Q: What does r2SCAN give for trigonal Ru7Co5 (space group P3m1, trigonal) (remark: not the ground state)?
A: The average DOS within approximately ±0.4 eV of the Fermi level is 0.978 states/eV per atom, the electron spin polarization in an energy window around EF is -16.35 % and the largest on-site spin moment is 1.931 μ_B.

Q: What does r2SCAN give for monoclinic AlIn5P2As3Sb (space group Pm, monoclinic)?
A: The volumetric mass density is 5.085 g cm⁻³, the average nearest-neighbour interatomic distance is 2.558 Å, the a-axis lattice constant is 6.007 Å, the lattice constant b is 4.261 Å, the unit-cell parameter c is 12.88 Å and the lattice angle β of the conventional cell is 90.03 degrees.

Q: What does r2SCAN give for rhombohedral Rb4PtAs2(11-20) surface (space group R-3m, rhombohedral) (t_film = 14.5 Å)?
A: The average DOS within approximately ±0.2 eV of the Fermi level is 0.994 states/eV per atom.

Q: What does PBEsol give for neutral antisite Bi on the Se sublattice (site 5 of 6) in beta-KP2BiSe6 (cell size N_atoms = 40)?
A: The M_tot per cell is 1 μ_B and the largest on-site spin moment is 0.192 μ_B.

Q: What does r2SCAN give for hexagonal Ti4AuInC2(11-20) surface (space group P-6m2, hexagonal) (t_film = 4.6 Å)?
A: The vacuum work function is 3.75 eV.

Task: estimate the r2SCAN result for monoclinic KZrSe2F(010) surface (space group P21/m, monoclinic) (t_film = 7.7 Å).
Answer: ionization energy 5.59 eV

Q: What does PBEsol give for a (100) film of YZnSn2 (about 9 Å thick, with Si for the outermost Sn)?
A: The vacuum work function is 3.94 eV.

Task: estimate the LDA result for rhombohedral Ag25Ge2 (space group R-3m, rhombohedral) (long dopant–dopant distance) (remark: doubtful: it includes the strain energy of another functional's geometry).
Answer: pair interaction energy (negative = attractive) -0.065 eV

Task: estimate the PET-OMat-S (machine-learned potential) result for neutral antisite P on the Cu sublattice in hexagonal Sr2CoCuP2 (space group P-6m2, hexagonal) (24-atom simulation cell, with respect to the elemental phases).
Answer: energy of formation 0.49 eV

Q: What does BLYP give for rhombohedral Ta2W3Mo2(10-11) surface (space group R-3m, rhombohedral) (t_film = 11.4 Å)?
A: The average DOS within approximately ±0.2 eV of the Fermi level is 0.738 states/eV per atom.

Task: estimate the r2SCAN result for rhombohedral Ga5N2PAs2 (space group R3m, rhombohedral).
Answer: C44 49.30 GPa, νH 0.285, hardness (Vickers, empirical estimate) 7.326 GPa, isotropic aggregate VP 5.515 km/s, speed of sound (shear waves, polycrystal) 3.024 km/s and Debye temperature derived from elastic moduli 387.0 K

Q: What does HSE06 give for the (110) surface of B2 ScIr (space group Pm-3m) (6.8 Å film)?
A: The calculated energy gap is 0.00 eV.

Q: What does r2SCAN give for a neutral Sb vacancy in USbTe (space group P4/nmm) (24-atom cell)?
A: The average DOS within approximately ±0.4 eV of the Fermi level is 0.877 states/eV per atom, the electron spin polarization in an energy window around EF is 82.48 % and the largest on-site spin moment is 2.624 μ_B.

Q: What does PBEsol give for Au at the Hg position (site 1 of 2) in tetragonal Hg2GeSiAs4 (space group I-4, tetragonal) (1-in-8 replacement)?
A: The substitutional energy is 0.33 eV.

Task: estimate the HSEsol result for hexagonal SrPtAs(11-20) surface (space group P-6m2, hexagonal) (t_film = 10.6 Å) (remark: doubtful: it includes the strain energy of another functional's geometry).
Answer: E_surf 1.03 J/m2

Q: What does LDA give for a neutral Pt vacancy in tetragonal Ti2IrPtCu2Al2 (space group P-4m2, tetragonal) (cell size N_atoms = 32)?
A: The average DOS within approximately ±0.4 eV of the Fermi level is 0.607 states/eV per atom.